Calculated properties

Ga6 In1 P4 Sb3 (Cm); r2SCAN; E_f -0.32 eV atom⁻¹
Ti3ReNi2 (P4/mmm), -3% uniaxial strain along [100]; r2SCAN (remark: without LO-TO splitting); top zone-centre optical mode 298 cm^-1
Mn2 Si2 Y1 (I4/mmm), same cell size and shape as ScMn2Si2; HSE06 (remark: doubtful); softest optical mode frequency at q = 0 (negative if unstable) 177.9 cm^-1
Ba2AuAl2 (R-3m); PBEsol; E_f -0.40 eV atom⁻¹
Ba2 Nb2 O7 (C2/m), P = 8 GPa; SevenNet-l3i5 (machine-learned potential) (remark: without LO-TO splitting); top zone-centre optical mode 852 cm^-1
O6 Pb2 Sb1 Y1 (C2/m), strained +3% in shear between [001] and [010]; r2SCAN (remark: without LO-TO splitting); top zone-centre optical mode 739 cm^-1
Ag2 Ga1 Ge1 Sr1 (I4mm); MS0; density of states within about 0.2 eV of the Fermi energy 0.388 states/eV per atom
Bi1 La1 Na2 S3 Se1 (Pm); optB88-vdW; formation energy referenced to the P2/m phases of Na2LaBiS4 and Na2LaBiSe4 8.940 meV atom⁻¹